Compound & Space group & Case & Method & Remark & Result \\
\hline
Ag3TeS3 & P21/m, no. 11 & - & MS-B86bl & - & volume 24 Å³/atom \\
In3Al3P5As & Pmm2, no. 25 & neutral antisite arsenic on the phosphorus sublattice (As_P) (site 4 of 5), 24-atom host supercell, chemical potentials taken from the elemental phases & rSCAN & doubtful: it includes the strain energy of another functional's geometry & defect formation energy 0.1 eV \\
BaSe2S(100) & P-421m, no. 113 & t_film = 7.1 Å & HSE03 & - & calculated band gap 2.0 eV \\
ordered SbBiSe1.5Te1.5 & Cm, no. 8 & - & PBE0 & - & calculated band gap 1.0 eV \\
Rh2PtCuAl8 intermetallic & C222, no. 21 & palladium at the copper position (Pd_Cu), sublattice concentration 1/4 & r2SCAN meta-GGA & - & substitution energy -1.1 eV \\
B2 VRu & Pm-3m & Cr substituting for V, 1 in 16 & DFT (PBEsol) & - & density of states within about 0.4 eV of the Fermi level 1.375 states/eV per atom; spin polarisation near the Fermi level 6.70 %; net spin moment of the cell 4.656 μB; largest spin moment on one atom 2.479 μB \\
OsGa2 & Fddd & - & r2SCAN meta-GGA & - & lattice constant a 4.718 Å; lattice constant b 8.257 Å; lattice constant c 8.705 Å; density 12.91 g/cm³; mean distance to the nearest neighbour 2.568 Å; shortest distance between two atoms 2.568 Å \\
Mn2FeNi intermetallic & P4/mmm, no. 123 & ruthenium at the iron position (Ru_Fe), sublattice concentration 1/8 & DFT (PBEsol) & - & substitution energy 0.1 eV \\
francium nickel bromide (FrNiBr3) & P63/mmc, no. 194 & neutral antisite bromine on the nickel sublattice (Br_Ni), 30-atom host supercell & r²SCAN+rVV10 & - & net spin moment of the cell 13 μB; largest spin moment on one atom 1.554 μB \\
Y4BiAsTe2 & P2/m, no. 10 & neutral bismuth-site vacancy (V_Bi), 32-atom host supercell, chemical potentials taken from the elemental phases & PET-OMat-S (machine-learned potential) & - & defect formation energy 2.5 eV \\
Rh4PdAl5 intermetallic & P4/mmm, no. 123 & (110) surface plane, t_film = 8.3 Å & HSE06 hybrid DFT & - & density of states within about 0.2 eV of the Fermi level 0.377 states/eV per atom \\
ordered Cd0.2Hg0.8Te & I-4, no. 82 & - & PBEsol+D3 & - & bulk modulus 51 GPa \\